First-principles data

Task: estimate the PBE result for the neutral V_S defect (site 1 of 2) in ordered SiTe0.5S1.5 (space group C2, no. 5) (cell size N_atoms = 36).
Answer: mean radial displacement of the defect's first coordination shell (positive outward) -0.374 Å and largest displacement of a host atom 0.593 Å

Task: estimate the PBEsol result for a (10-10)-oriented ZrN surface (space group P63/mmc, no. 194) (8.2 Å thick film).
Answer: density of states within about 0.2 eV of the Fermi energy 0.381 states/eV per atom

Q: What does PBEsol give for a (11-20)-oriented surface of alpha-alane (AlH3) (4.4 Å thick film)?
A: The height difference between the highest and lowest nuclei in the film is 4.379 Å and the shortest interatomic distance is 1.598 Å.

Q: What does r2SCAN give for the (110) surface of Li2ClF (space group P4/mmm) (7.1 Å film)?
A: The mean nearest-neighbour distance is 2.127 Å, the height difference between the highest and lowest nuclei in the film is 5.287 Å and the shortest interatomic distance is 1.884 Å.